Within rev-vdW-DF2, the band of the symmetric C-H stretch of CH3 bonded to O (one mode per cell) at the reacting site before the step OMe* → O* + CH3* (earlier: OMe is adsorbed alone) on bare Mo(110) (1.1 nm² cell) is found to have a mean length of the bonds involved in the stretch of 1.101 Å.
Within r²SCAN, an O atom (bonded to 1 Ga and 3 Zn at 1.87 to 2.05 Å) in amorphous InGaZnO₄ cooled from the melt at 3 K/ps (pristine, quenched model 6) (remark: such values missed their lab check; a learned potential made the glass) is found to have a ¹⁷O C_Q of -2.87 MHz and a quadrupolar asymmetry parameter ηQ of 0.77.
A Zn atom (bonded to 4 O at 1.92 to 2.19 Å) in amorphous In-Zn oxide (In:Zn = 1:2) (defect-free, quenched sample 6) was studied in r²SCAN (remark: such values missed their lab check; a learned potential made the glass), where its C_Q (e²qQ/h) of ⁶⁷Zn equals -22.0 MHz and its quadrupolar asymmetry parameter ηQ equals 0.74.
Within PBEsol ΔSCF on HSE06 geometries, a Si atom (bonded to 1 O at 1.65 Å and 3 Si at 2.38 to 2.49 Å; 1.3 Å from the defect's centre; 0.4 Å into the Si from the Si/SiO2 interface at the channel's upper face) at an O vacancy (charge 0; 0.1 Å into the amorphous SiO2 from the Si/SiO2 interface at the channel's upper face) in a stack of ZrO₂/SiO₂ gate stack on Si(001) (remark: atoms' shifts narrowly missed their lab check; one small model of the interface; the frozen core made Si's shifts 12% too large in test molecules) is found to have a Si 2p binding energy shift with respect to the same atom without the defect of -0.56 eV, a Si 2p ΔBE, initial-state part (with defect minus without, same atom) of -0.15 eV and a final-state term of ΔEB(Si 2p) relative to the same atom in the defect-free model of -0.41 eV.
the reaction CO* → C* + O* on Si-terminated NiSi2(111) precovered with 7.8 CO per nm² (lateral cell area: 1.15 nm²) was studied in rev-vdW-DF2 (remark: this method missed its lab check on clean surfaces' barriers; the surface itself rearranges; an adsorbed state may be short-lived; the layer has a lower arrangement that the search missed; the layer is metastable), where its forward activation barrier from the adsorbed reactant equals 1.49 eV.
The reaction O-H* + Zr(NMe2)4 → O-Zr(NMe2)3* + HNMe2 (first ligand exchange) on hydroxylated wz-ZnO(101̄0) surface bearing 3.0 terminal and 3.0 bridging OH plus 3.0 H₂O per nm² (lateral cell area of 1.34 nm²) was studied in r²SCAN+rVV10 (remark: the saddle covers only a later part of the step), where its d(H–N) at the TS (bond formed) equals 1.05 Å, its d(Zr–O) at the TS (bond formed) equals 3.27 Å, its transition-state interatomic distance of the O–H bond broken in the reaction equals 1.65 Å, its transition-state interatomic distance of the Zr–N bond broken in the reaction equals 2.33 Å and its lower bound on the TS imaginary frequency equals 35 cm^-1.
Within r²SCAN+rVV10, a 4-atom Sn cluster on Si(111), with one CH3 on each top Si atom (lowest heaped or upright form) is found to have a closest Sn···Sn contact within the cluster of 2.82 Å, a shortest distance to a surface H atom of 3.33 Å, a net Bader charge of the cluster of 0.04 e, a net Hirshfeld spin moment of the cluster of 0.0 μB and an adhesion energy of the cluster to the support, without cluster relaxation energy (positive = attractive) of 0.31 eV.
magnesium-doped GaSb (F-43m) with a dopant concentration of 2.7×10²⁰ atoms/cm³ (1.56% of the gallium replaced) (ordered neutral dopants, r2SCAN+rVV10 lattice parameters of the pristine host, spin-orbit coupling neglected) was studied in LAK on r²SCAN geometries (remark: not checked against measurements), where its energy of the L-point electron valley measured from the conduction-band edge, without doping equals 0.129 eV, its change with doping in the height of the L valley above the conduction band edge equals -0.005 eV, its energy separation of the Δ valley at 0.81 ΓX from the conduction band edge in the undoped material equals 0.464 eV and its shift in CB valley position relative to EC after doping, at 0.81 of the distance from the zone center to X equals -0.009 eV.
Within harmonic transition-state theory on r²SCAN+rVV10//rev-vdW-DF2, the reaction Ti(N(CH3)2)2Cl2* → Ti(N(CH3)2)2Cl* + Cl* on Al-terminated γ-TiAl(110) precovered with 7.3 Cl per nm² (lateral cell area: 1.37 nm²) (remark: the same calculation in rev-vdW-DF2 missed its lab check on clean surfaces' barriers; the surface itself rearranges; the layer rearranges into a lower form than its reference; the layer has a lower arrangement that the search missed; the saddle has no imaginary mode on a rigid slab; counts from the reactant's rearranged layer; the top may be too high, as its layer is in a higher form than the reactant's; the search may have missed a lower arrangement of the layer; may include a further rebuilding of the surface; the layer is metastable; the slab's lower magnetic state isn't used; may be too fast, as any rise to the separated fragments isn't counted) is found to have a log10(kf/s⁻¹) at 200 °C of 2.8, a log10(kf/s⁻¹) at 300 °C of 3.6 and a log10(kf/s⁻¹) at 400 °C of 4.2.
layered hexagonal (held flat) AlN with In on 4.17% of the cation sites and Gd on 4.17% of the cation sites (stress-free, one quasi-random Al44In2Gd2N48 cell) was studied in r²SCAN+rVV10, where its average Bader charge per Al atom equals 2.52 e, its average Bader charge per In atom equals 1.64 e, its average Bader charge per Gd atom equals 1.85 e and its average Bader charge per N atom equals -2.46 e.
Cleavage through a sheet of Mo on Ta sites in the (10-10) plane of TaN (space group P-6m2) (WC-type structure, 2.95 Mo per nm² or 1 per 4 primitive cells of the plane, neutral cell, cut between atomic planes 1.70 Å apart, with N outermost on one side and Ta on the other, with Mo on the relaxed surface after cleaving) was studied in r²SCAN (remark: r2SCAN probably overstates the clean faces' magnetism; the clean faces are a reconstruction, which may need heat to form), where its workfunction (of the face with Mo, on the side cut with Ta outermost) equals 3.98 eV.
Within r²SCAN, an In atom (bonded to 5 O; 3.85 Å from the defect) at an O vacancy with one H 2.8 Å away (charge -1; as H on metal; the missing O was bonded to 3 In; the metals nearest to the vacant site are In at 1.5 Å, In at 1.9 Å, In at 2.3 Å, In at 2.8 Å and In at 3.4 Å) in amorphous indium-zinc oxide (5:1 In:Zn) (remark: not checked against measurements; a learned potential made the glass; metals trap two of the electrons, and in HSE06 such forms are almost never as stable as charge +1; without the cell's charged background, about 0.2 eV higher per unit of positive charge; with the core hole its sign may differ) is found to have an initial-state In 1s core-level binding energy shift relative to the In average in the defect-free film of 0.26 eV and an initial-state indium 1s core-electron binding energy minus that of the same atom without the defect of 0.15 eV.
a-In-Hf-Zn-O (In:Hf:Zn = 3:1:2) containing an H_i defect (model 4 (145 atoms/cell), Fermi level at EC, reservoir ½H₂) was studied in DD-PBE0 (remark: a learned potential made the glass; not checked against measurements), where its site-minimum formation energy, charge +1 equals -0.47 eV and its formation energy at the energetically preferred site for net charge -1, taking only the hydride form for the -1 state equals -0.09 eV.
the (110) surface of non-polar orthorhombic (Pbcn) Hf₀.₅Zr₀.₅O₂ (Δμ(H2O) of -1.5 eV w.r.t. an isolated water molecule at 0 K, minimum-energy termination located) was studied in r²SCAN+rVV10 (remark: this method missed its lab check), where its surface energy per unit area equals 1.31 J m⁻².
A C atom (in C10H16, which has no bond to the surface; bonded to 3 H and C; one of 5 alike) of reacted Sr(C5Me5)2 (split into C10H15Sr (on O) and C10H16 (with H from the slab, with no bond to the surface)) on α-cristobalite SiO2(101) with 4.9 single silanols per nm² (coverage 0.61 per nm²) was studied in PBEsol ΔSCF on r²SCAN+rVV10 geometries (remark: its lab check passed, but had no case like this; other products may be lower), where its binding energy Eb of the carbon 1s level with respect to the vacuum level of the surface without adsorbates (calibrated to one measured line) equals 290.26 eV.
Within PBEsol + Landauer transport, zinc at a Σ5 (001) twist grain boundary in face-centered cubic rhodium (solute in place of Rh, solute density per area 1.38 nm⁻²) (remark: the same calculation in r2SCAN missed its lab check on pure metals' clean boundaries; may not be converged) is found to have an increase in resistance-area product over the clean boundary of 0.035 fΩ m², an area-specific resistance of 0.456 fΩ m², a mean electron reflection probability of 51.9 % and an area-normalized Landauer conductance of 1.138 ×10¹⁵ S/m².
Within RPBE on rescaled r²SCAN geometries, phosphorus trapped by the niobium vacancy in niobium disilicide (space group No. 180) (remark: not checked against measurements) is found to have a log10 of the vacancy concentration per host atom required to trap 50% of the P at 100 °C of -33.9, a log10 of the vacancy concentration per host atom required to trap 50% of the P at 400 °C of -19.5 and a log10 of the vacancy concentration per host atom required to trap 50% of the P at 800 °C of -12.8.
The reaction Te-O + NH3 → Te-NH2 + H-O of one molecule with one Te-O bond in amorphous TeO2 (at one 1.95 Å bond picked for a low transition state, with the attacked Te bonded to 4 O, and the leaving O to 2 Te at an angle of 134° to the bond) was studied in rev-vdW-DF2 on r²SCAN+rVV10 geometries (remark: barely checked against measurements; a learned potential made the glass; probably about 0.2 eV too low, to judge by coupled cluster on molecules; leaves out any barrier to the bond's final parting), where its relative TS energy ΔETS (w.r.t. the gas-phase reactant and guest-free glass) equals 0.74 eV and its activation energy relative to the molecule's lowest-energy state next to the bond equals 0.63 eV.
In on Sn's site in rutile SnO2 (space group P42/mnm) (charge 0, spin 1/2, about Cs symmetry) was studied in r²SCAN on HSE06 geometries, where its total net spin on indium atoms equals -0.01 electrons, its total net spin on oxygen atoms equals 1.03 electrons and its total net spin on tin atoms equals -0.03 electrons.
antimony cluster containing 5 atoms, supported on platinum(111) (unreacted on the surface) was studied in r²SCAN+rVV10 (remark: this method missed its lab check; a larger cell may hold a lower, longer shape; the program warned about an electronic state), where its relative energy of the upright or heaped isomer with respect to the flat-lying isomer equals 2.69 eV.
Within r²SCAN, vacancy-assisted ruthenium migration in Al₃Ni₂ (space group No. 164) (on the Ni sublattice, in a pair with one Ni vacancy) (remark: this method missed its lab check; the whole cell distorts, so it may depend on the cell's size) is found to have an extrinsic diffusion activation energy (fixed vacancy concentration) of 2.51 eV.
Within RPBE//r²SCAN+rVV10, the reaction SiH2CH3* + H* → SiH2* + CH4(g) (elimination from an adsorbed fragment; the group's CH3 leaves with the other site's H) at neighbouring atoms of two dimers in one row (Ge-SiH2CH3 and Ge-H) on otherwise H-covered Ge(001)-2×1 (2.56 nm² cell) (remark: not checked against measurements) is found to have an energy change of reaction to the separated products at the most favorable site identified of 0.44 eV.
Within HSE06 on r²SCAN geometries, an O atom (bonded to 1 In and 3 Zn; 3.78 Å from the defect) at an O vacancy holding one H (charge +1; as H on metal; the missing O was bonded to 2 In and 2 Zn; nearest metals Zn at 1.7 Å, In at 2.0 Å, In at 2.6 Å, Zn at 2.8 Å and Zn at 3.0 Å) in amorphous In-Ga-Zn oxide (In:Ga:Zn = 5:1:6) (remark: such values missed their lab check; a learned potential made the glass) is found to have a ¹⁷O C_Q of -1.50 MHz.
Within HSE06 on r²SCAN geometries, a Ga atom (bonded to 5 O at 1.89 to 2.00 Å) in amorphous In-Ga-Zn oxide (In:Ga:Zn = 10:1:1) (defect-free, quenched sample 6) (remark: such values missed their lab check; a learned potential made the glass) is found to have a ⁷¹Ga quadrupole coupling constant (C_Q) of 24.2 MHz.
the reaction Ir(CH2CHCH2)3* + O* → Ir(CH2CHCH2)2(CH2CCH2)* + OH* on Ir(111) precovered with 5.0 O per nm² (1.61 nm² cell) was studied in r²SCAN+rVV10//rev-vdW-DF2 (remark: the same calculation in rev-vdW-DF2 missed its lab check on clean surfaces' barriers; the clean surface's cell may differ in width), where its ΔETS relative to the clean surface (gas-phase reference for both) equals -0.04 eV.
TaCl₅ adsorbed on hydroxylated β-Ga₂O₃(010) with 5.8 terminal OH and 5.8 bridging OH per nm² (molecular adsorbate, areal density 0.73 nm⁻²) was studied in r²SCAN+rVV10 (remark: a bond of the surface opens), where its shortest Ta(adsorbate)-O(surface) bond length equals 1.87 Å, its length of the shortest O-H···Cl H-bond, measured from the surface H atom to the acceptor equals 2.15 Å and its largest Ta-Cl bond length change, adsorbed minus free molecule equals 0.184 Å.
the aqueous oxidation of the Si-C bond in Si(OH)₂F-CH₂SiH₃, a cluster model of SiC or SiCO, by H₂O₂ (multistep oxidation in 1 M etchant with 3 extra explicit solvent waters) was studied in ωB97M-V/C-PCM//B3LYP-D4 (remark: this method missed its lab check; the change with temperature is unreliable; probably too high, as this functional overestimates saddles with a long O-O bond), where its log10(k_Eyring/s⁻¹) per bond at 80 °C with 1 mol/L etchant equals -10.1.
Within r²SCAN, vacancy-assisted bismuth migration in silver (space group No. 225) (on the Ag sublattice, in a pair with one Ag vacancy) (remark: not checked against measurements) is found to have a barrier to long-range 3D migration of 0.64 eV, a highest transition-state energy among the impurity hops, referenced to the ground-state impurity–vacancy complex of 0.44 eV and a binding energy of the solute–vacancy pair (positive values mean binding) of 0.26 eV.
A surface In atom (bonded to 5 O, and to F of the adsorbate; 0.8 Å below the adsorbate-free surface's top heavy atom; one of 2 alike) beside reacted HF (split into F (on In) and H (on O)) on pristine bixbyite-type In₂O₃(111) (adsorption density 0.56 nm⁻²) was studied in PBEsol ΔSCF on r²SCAN+rVV10 geometries (remark: its lab check passed, but had no case like this; other products may be lower), where its In 3d5/2 core-level shift with respect to the substrate line equals 0.21 eV.
the reaction MoF5(g) + 39/4 SiH2Cl2(g) → MoSi2(s) + 5/4 SiF4(g) + 13/2 SiHCl3(g) + 13/2 H2(g) was studied in ωB97M(2) with measured sublimation enthalpies and rev-vdW-DF2's formation energy of the solid (remark: the same calculation in ωB97M-V missed its lab check), where its ΔH_rxn(298 K) equals -9.16 eV.
Within rev-vdW-DF2, a 6-atom Sn cluster on monolayer 1T-HfS2 (lowest form found, unreacted with the surface) (remark: the same calculation in r2SCAN+rVV10 missed its lab check) is found to have a binding energy per atom relative to isolated adatoms (positive = bound) of 0.45 eV, an energy cost of splitting off one atom as an isolated adatom of 0.96 eV, a fragmentation energy, N → 4 + 2 atoms, both fragments adsorbed of 1.32 eV and a fragmentation energy, N → 3 + 3 atoms, both fragments adsorbed of 1.82 eV.
Within HSE06 on r²SCAN geometries, an O atom (bonded to 1 In and 3 Zn; to 2 In and 2 Zn without the defect; 3.91 Å from the defect) at an O vacancy holding one H (charge -1; as H on metal; the missing O was bonded to 1 In and 3 Zn; nearest metals Zn at 1.7 Å, In at 1.8 Å, Zn at 2.2 Å, Zn at 2.5 Å and Zn at 3.5 Å) in amorphous oxide with a metal composition of In:Ga:Zn = 1:1:2 (remark: such values missed their lab check; a learned potential made the glass; it may ionize in a larger cell; metals trap two of the electrons, and in HSE06 such forms are almost never as stable as charge +1) is found to have a ¹⁷O C_Q of -2.47 MHz.